Simulation summary

When the (11-20) surface of Cd2SeTe in P3m1 (11.3 Å film) is calculated with LAK (remark: doubtful: it includes the strain energy of another functional's geometry), the surface energy is 0.27 J/m^2.
We ran MACE-MPA-0+D3(BJ) (machine-learned potential) on the ordered Cd0.8Hg0.2Te(100) surface in Imm2, #44 (slab thickness = 4.7 Å) and found that its surface energy is 0.29 J/m^2.
We ran PET-OMAD-S+D3(BJ) (machine-learned potential) on the (001) surface of ReSTe in F-43m (5.0 Å film) and found that its surface energy is 1.03 J/m^2.
When the fcc calcium(110) surface in Fm-3m, #225 (slab thickness = 13.5 Å) is calculated with PBE (remark: doubtful: it includes the strain energy of another functional's geometry), the surface energy is 0.56 J/m^2.